| Compound | Symmetry | Method | Result | experiment |
|---|---|---|---|---|
| Al2Ge4O11 | P-1 | r2SCAN+rVV10 | compression modulus 191 GPa | - |
| CaMnSnO4 | Imma | r2SCAN+U with independent particles and r2SCAN+U's gap, at long wavelengths | long-wavelength birefringence in the independent-particle approximation 0.036; independent-particle refractive index in the long-wavelength limit 1.93 | - |
| Ag2CdO4 | I41/amd | r2SCANh, of the electrons alone, at long wavelengths | n_max − n_min 0.784; refractive index 2.448 | - |
| Ti2GaC MAX phase | P63/mmc | phonons alone in r2SCAN, at 300 K | electronic mean free path ℓ at T = 300 K from r²SCAN, with any spin–orbit coupling correction included 11.7 nm; ρph(300 K) from r2SCAN with any SOC correction 14.70 micro-ohm cm | - |
| L12 Cu3Al | - | DFT (r2SCAN) | density 7.48 g/cm3; energy above the lowest-energy combination of other phases 11 meV atom⁻¹; E_coh per atom 4.01 eV/atom; DOS at the Fermi level 0.28 per eV per atom | - |
| CsPd2Sb | Pmmn | r2SCAN+rVV10 | formation energy -0.48 eV/atom | - |
| RbYTe2 | P63/mmc | hybrid DFT (HSE06) | calculated band gap 2.04 eV | - |
| orthorhombic BaTiO3 | - | DFT (r2SCAN) | electronic dielectric permittivity εel (r2SCAN meta-GGA) 5.29 | BaTiO3 (P4mm): electronic permittivity 5.76 (square of refractive index) |